Crystal & Case & Theory & Remark & Result \\
\hline
product complex of the gas-phase reaction Mo(N(CH3)2)4 + Si(OH)(NH2)3 → Mo(OSi(NH2)3)(N(CH3)2)3 + HN(CH3)2 & singlet; second reactant: a molecular model of a silanol on nitride; surface modeled: silicon nitride & ωB97X-D3(BJ) & spin-contaminated & r(H–N) for the bond made in the reaction 1.02 Å; H-N Mayer bond order (bond formed by the reaction) 0.92 \\
the product complex of the gas-phase protolysis Mo(N(CH3)2)4 + HI → Mo(N(CH3)2)3I + HN(CH3)2 & singlet & ωB97X-D3(BJ) & - & r(H–N) for the bond made in the reaction 1.02 Å; H-N Mayer bond order (bond formed by the reaction) 0.92 \\
encounter complex of the gas-phase protolysis Sn(N(CH$_{3}$)$_{2}$)4 + N$_{2}$H$_{4}$ → Sn(N(CH$_{3}$)$_{2}$)3(NH$_{2}$NH) + HN(CH$_{3}$)$_{2}$ & singlet state & ωB97X-D3(BJ) & - & r(H–N) for the bond made in the reaction 2.17 Å; H-N Mayer bond order (bond formed by the reaction) 0.02 \\
transition state of the gas-phase protolysis Ta((CH3)3CN)(N(CH3)2)3 + CH3CH(CH3)OH → Ta(CH3CH(CH3)O)((CH3)3CN)(N(CH3)2)2 + HN(CH3)2 & singlet-state reaction & ωB97X-D3(BJ) & - & H-N distance (forming bond) 1.41 Å; BO_Mayer(H–N) of the forming bond 0.31 \\